At the optB88-vdW level, Zr3N2 (#167) shows a density of states within about 0.2 eV of the Fermi energy of 0.448 states/eV per atom.
According to PBEsol, neutral Al(i) in URuAl (#189) (27-atom simulation cell, with respect to the elemental phases) (remark: doubtful: a label or description may not fit the structure that was computed) has a defect formation energy of 0.56 eV.
According to HSE06, Te(P) in Mg2Sn2PAs3 (#5) (1 out of 4) has a computed largest gap near EF of 1.248 eV and a computed gap between the highest occupied and lowest unoccupied levels of 0.000 eV.
At the PBEsol level, the (0001) surface of MnNi3 (R-3m) (10.1 Å film) shows a mean distance to the closest neighbouring atom of 2.448 Å, a film thickness (nucleus to nucleus) of 8.080 Å and a smallest interatomic separation of 2.432 Å.